DFT results

According to r2SCAN, the Σ3 [1-10] (110)/(114) asymmetric tilt boundary in fcc copper has a min. Cu-Cu interatomic distance, d<sub>min</sub> of 2.42 Å.